Calculated properties

According to r2SCAN, LuTaO4 in Cmc21 has a hole effective mass mh* harmonically averaged over directions of 1.836 m_e. At the mBJ level, Cd2Zn2SeTe3 in P-4m2 shows a hole effective mass mh* harmonically averaged over directions of 0.338 m_e and a median photon energy of the optical transitions of 5.218 eV.